First-principles data

Q: What does DD-RSH-CAM give for carbon-site zinc in orthorhombic Si2CN4 (space group Aea2)?
A: The ZPL position for hole capture by a center of charge -2 is 4.17 eV, the relaxation energy E_rel (hole capture, initial charge -2) is 0.91 eV, the mean phonon energy Eph for capture of a hole by the -2 charge state is 97 meV, the lower bound to the Huang-Rhys S factor for hole capture at a centre in charge state -2 is 9.3, the ΔEb (classical, nonradiative hole capture, q = -2) is 2.93 eV and the vertical emission energy for radiative hole capture by the -2 state is 3.26 eV.

Q: What does DD-RSH-CAM give for aluminum-site rhenium in cubic AlSb?
A: The ZPL position for hole capture by a center of charge -1 is 1.40 eV, the relaxation energy E_rel (hole capture, initial charge -1) is 0.20 eV, the mean phonon energy Eph for capture of a hole by the -1 charge state is 23 meV, the lower bound to the Huang-Rhys S factor for hole capture at a centre in charge state -1 is 8.7, the ΔEb (classical, nonradiative hole capture, q = -1) is 1.76 eV and the vertical emission energy for radiative hole capture by the -1 state is 1.19 eV.

Q: What does r2SCAN with HSE06 band edges + a polaron self-interaction correction give for boron-site strontium in c-BN (remark: not converged with the cell's size; this method missed its lab check on levels)?
A: The ZPL of the conduction-band-to-defect transition (initial charge state 0) is 3.49 eV, the E_rel (e⁻ capture at q = 0) is 0.67 eV, the average phonon energy for electron capture in charge state 0 is 108 meV, the S (Huang–Rhys, lower bound) for e⁻ capture at q = 0 is 6.2, the classical activation energy for non-radiative electron capture by a centre of charge 0 is 2.97 eV and the FWHM at 300 K of the luminescence from electron capture by a centre of charge 0 is 0.64 eV.

Task: estimate the DD-RSH-CAM result for aluminum-site titanium in cubic InAl3P4 (space group P-43m) (alloy with ordered site occupancies) (remark: this method missed its lab check on levels).
Answer: ZPL of the conduction-band-to-defect transition (initial charge state +1) 1.87 eV, E_rel (e⁻ capture at q = +1) 0.26 eV, average phonon energy for electron capture in charge state +1 45 meV, S (Huang–Rhys, lower bound) for e⁻ capture at q = +1 5.8, classical activation energy for non-radiative electron capture by a centre of charge +1 2.49 eV and photoluminescence peak energy for radiative recombination of a conduction-band electron with the defect in charge state +1 1.61 eV

Q: What does HSE give for scandium-site manganese in monoclinic ScAl7N8 (space group Cm) (alloy with ordered site occupancies) (remark: this method missed its lab check on levels)?
A: The ZPL of the conduction-band-to-defect transition (initial charge state 0) is 2.85 eV, the E_rel (e⁻ capture at q = 0) is 0.84 eV, the average phonon energy for electron capture in charge state 0 is 87 meV, the S (Huang–Rhys, lower bound) for e⁻ capture at q = 0 is 9.7, the classical activation energy for non-radiative electron capture by a centre of charge 0 is 1.20 eV and the photoluminescence peak energy for radiative recombination of a conduction-band electron with the defect in charge state 0 is 2.01 eV.

Q: What does r2SCAN with HSE06 band edges give for aluminum-site vanadium in MgAl2O4 spinel (remark: this method missed its lab check on levels)?
A: The ZPL of the conduction-band-to-defect transition (initial charge state +1) is 4.11 eV, the E_rel (e⁻ capture at q = +1) is 1.13 eV, the average phonon energy for electron capture in charge state +1 is 88 meV, the S (Huang–Rhys, lower bound) for e⁻ capture at q = +1 is 12.8, the classical activation energy for non-radiative electron capture by a centre of charge +1 is 1.98 eV and the FWHM at 300 K of the luminescence from electron capture by a centre of charge +1 is 0.77 eV.

Q: What does r2SCAN with HSE06 band edges give for the zinc interstitial in cubic Ga7AlAs8 (space group F-43m) (alloy with ordered site occupancies) (remark: a lower state may be missing)?
A: The ZPL position for hole capture by a center of charge +1 is 0.96 eV, the relaxation energy E_rel (hole capture, initial charge +1) is 0.50 eV and the FWHM at 300 K of the luminescence from hole capture by a centre of charge +1 is 0.38 eV.

Task: estimate the DD-RSH-CAM result for zinc-site molybdenum in cubic Zn4SeS3 (space group P-43m) (alloy with ordered site occupancies).
Answer: ZPL position for hole capture by a center of charge 0 2.10 eV, relaxation energy E_rel (hole capture, initial charge 0) 0.36 eV, mean phonon energy Eph for capture of a hole by the 0 charge state 32 meV, lower bound to the Huang-Rhys S factor for hole capture at a centre in charge state 0 11.2, ΔEb (classical, nonradiative hole capture, q = 0) 2.10 eV and vertical emission energy for radiative hole capture by the 0 state 1.74 eV